Computed values

[HSE06] hexagonal gallium mononitride, W at an interstitial site, M_tot = 0 μ_B at q = +4, M_tot = 1 μ_B at q = +3, metastable state at q = +4 (remark: such values missed their lab check): reorganisation energy λ for q = +4, starting at the q = +3 equilibrium geometry = 0.64 eV, S (q = +4, from the q = +3 geometry) = 20, effective mode energy in charge state +4, one-dimensional +4/+3 configuration coordinate = 27 meV, reorganisation energy λ for q = +3, starting at the q = +4 equilibrium geometry = 0.69 eV, S (q = +3, from the q = +4 geometry) = 20, effective mode energy in charge state +3, one-dimensional +4/+3 configuration coordinate = 29 meV
[DD-r2SCAN] zinc blende SiGe, B atom occupying a Si lattice site paired with a Ge-site vacancy, ordered compound, not a random alloy, M_tot(q = 0) = 1 μB, M_tot(q = -1) = 0 μB (remark: the same atoms are lower as another defect; the spin is unsure; a lower electronic state was found; such values missed their lab check): reorganisation energy λ for q = 0, starting at the q = -1 equilibrium geometry = 0.25 eV, S (q = 0, from the q = -1 geometry) = 19, effective mode energy in charge state 0, one-dimensional 0/-1 configuration coordinate = 13 meV, reorganisation energy λ for q = -1, starting at the q = 0 equilibrium geometry = 0.31 eV, S (q = -1, from the q = 0 geometry) = 22, effective mode energy in charge state -1, one-dimensional 0/-1 configuration coordinate = 14 meV
[HSE06] α-Al2O3 (R-3c), interstitial Rh, net spin 0 μB at charge +3 and 1 μB at charge +2, in a metastable form at charge +2 (remark: such values missed their lab check): reorganisation energy λ for q = +3, starting at the q = +2 equilibrium geometry = 1.56 eV, S (q = +3, from the q = +2 geometry) = 20, effective mode energy in charge state +3, one-dimensional +3/+2 configuration coordinate = 70 meV, reorganisation energy λ for q = +2, starting at the q = +3 equilibrium geometry = 1.63 eV, S (q = +2, from the q = +3 geometry) = 23, effective mode energy in charge state +2, one-dimensional +3/+2 configuration coordinate = 66 meV
[HISS] alpha-quartz silicon(IV) oxide (P3₂21, trigonal), Zn atom occupying a Si lattice site, net spin moment: 2 μB for charge +2, 1 μB for charge +1 (remark: it has rearranged away from the named sites; the same atoms are lower as another defect; the spin is unsure; such values missed their lab check): reorganisation energy λ for q = +2, starting at the q = +1 equilibrium geometry = 1.44 eV, S (q = +2, from the q = +1 geometry) = 56, effective mode energy in charge state +2, one-dimensional +2/+1 configuration coordinate = 21 meV, reorganisation energy λ for q = +1, starting at the q = +2 equilibrium geometry = 1.76 eV, S (q = +1, from the q = +2 geometry) = 63, effective mode energy in charge state +1, one-dimensional +2/+1 configuration coordinate = 23 meV
[HISS] monoclinic hafnium(IV) oxide (P2₁/c, monoclinic), C atom occupying an O lattice site, O site with Hf coordination number 4 and average bond distance 2.20 Å, supercell moment 0 μB for charge 0, 1 μB for charge -1 (remark: one charge is never the lowest (negative U); a lower electronic state was found; from an extrapolated curve; such values missed their lab check): reorganisation energy λ for q = -1, starting at the q = 0 equilibrium geometry = 3.74 eV
[DD-r2SCAN] diamond cubic elemental silicon (Fd3̄m, cubic), Cd at an interstitial site, M_tot = 1 μ_B at q = +1, M_tot = 0 μ_B at q = 0, metastable state at q = +1 (remark: one charge is never the lowest (negative U); such values missed their lab check): reorganisation energy λ for q = +1, starting at the q = 0 equilibrium geometry = 0.18 eV, reorganisation energy λ for q = 0, starting at the q = +1 equilibrium geometry = 0.58 eV
[HSE06] InGaZnO4 (P2/m), Al on Zn's site next to a vacancy of O, with its cations ordered, on the O site with 3 In + 1 Zn neighbours at a mean 2.12 Å, net spin 0 μB at charge +3 and 1 μB at charge +2 (remark: one charge is never the lowest (negative U); the pair isn't bound at some charges; from an extrapolated curve; such values missed their lab check): reorganisation energy λ for q = +2, starting at the q = +3 equilibrium geometry = 0.77 eV, S (q = +2, from the q = +3 geometry) = 30
[HISS] β-trisilicon tetranitride (P6₃/m, hexagonal), Mg atom occupying a Si lattice site paired with a N-site vacancy, N site with Si coordination number 3 and average bond distance 1.73 Å, supercell moment 0 μB for charge +1, 1 μB for charge 0 (remark: one charge is never the lowest (negative U); such values missed their lab check): reorganisation energy λ for q = +1, starting at the q = 0 equilibrium geometry = 1.87 eV, S (q = +1, from the q = 0 geometry) = 55, effective mode energy in charge state +1, one-dimensional +1/0 configuration coordinate = 31 meV, reorganisation energy λ for q = 0, starting at the q = +1 equilibrium geometry = 2.19 eV, S (q = 0, from the q = +1 geometry) = 48, effective mode energy in charge state 0, one-dimensional +1/0 configuration coordinate = 43 meV
[DD-r2SCAN] 4H-SiC (P63mc), Si on C's site, on the quasi-cubic site of C, net spin 1 μB at charge +1 and 0 μB at charge 0 (remark: such values missed their lab check): reorganisation energy λ for q = +1, starting at the q = 0 equilibrium geometry = 0.31 eV, S (q = +1, from the q = 0 geometry) = 4.3, effective mode energy in charge state +1, one-dimensional +1/0 configuration coordinate = 63 meV, reorganisation energy λ for q = 0, starting at the q = +1 equilibrium geometry = 0.38 eV, S (q = 0, from the q = +1 geometry) = 4.7, effective mode energy in charge state 0, one-dimensional +1/0 configuration coordinate = 72 meV